Computed values

r²SCAN on r²SCAN+rVV10 geometries gives a surface Ru atom (bonded to O and 9 Ru, and to N of the adsorbate; 0.9 Å below the adsorbate-free surface's top heavy atom; one of 2 alike) beside intact adsorbed Hf(NEtMe)4 on Ru(0001), with a quarter layer of O in hcp hollows (2×2) (coverage 0.57 per nm²) a Bader charge on Ru in the ground state of 0.28 e and a Bader charge on Ru in the core-hole state, including the charge of the hole of -0.01 e.